Simulation summary

Arsenic at the oxygen position in alpha-quartz silicon dioxide (charge -1) was studied in r2SCAN meta-GGA (remark: such values missed their lab check), where its initial-state O 1s core-level shift ΔE$_B$ with respect to the perfect crystal for the atom at 3.2 Å from the defect centre equals -0.99 eV, its initial-state E$_B$(defective) − E$_B$(pristine) for O 1s, averaged over 2 atoms 3.3 Å from the defect center equals -1.19 eV, its O 1s binding energy shift from the defect-free crystal in the initial-state approximation, for one atom 3.4 Å from the defect centre (lower value of 2 site types at this distance) equals -0.97 eV, its initial-state O 1s core-level binding energy shift relative to the pristine crystal for an atom 3.4 Å from the defect center (higher value of 2 inequivalent site types at that distance) equals -0.77 eV and its initial-state O 1s core-level shift ΔE$_B$ with respect to the perfect crystal for the atom at 4.7 Å from the defect centre equals -1.01 eV.

Within ωB97M-V//ωB97X-D3(BJ), the gas-phase dissociative ionization e⁻ + SiMe2(SiMe3) → SiMe(SiMe3) + CH3⁺ + 2 e⁻ (remark: not checked against measurements) is found to have a reaction threshold energy from thermochemistry at 0 K of 12.58 eV.